Mg1 Na6 O24 P4 Si2 Ti3 (space group P1, triclinic) was studied in G₀W₀@r2SCAN, where its calculated minimum direct gap minus fundamental gap from G0W0, excluding exciton binding equals 0.01 eV.

Within r2SCAN, the (102) surface of NiCuZn2 (space group P4/mmm) (no spin) is found to have a specific surface energy of 1.40 J m-2.

Within r2SCAN+rVV10, a (01-1)-oriented Ag8 Hg16 In7 Se32 Zr1 surface (space group P1, triclinic) is found to have a specific surface energy of 0.41 J m-2.

Hf2Zr2Co2In5 (space group P2/m) was studied in r2SCAN, where its average volume per atom equals 20.1 Å³/atom.

Within HSE06, O10 Sn3 Sr4 (space group Pbca, orthorhombic) is found to have a calculated minimum vertical gap between the valence and conduction bands of 3.93 eV.

The (101) surface of HoGa31O48 (space group P1) was studied in r2SCAN, where its specific surface energy equals 1.33 J m-2.

Within r2SCAN+rVV10, CaSb4Te7 (space group P-3m1) is found to have a formation energy per atom of -0.41 eV/atom.

Co1 Mn1 Si2 (space group P2<sub>1</sub>, monoclinic) was studied in r2SCAN, where its B<sub>0</sub> equals 206 GPa.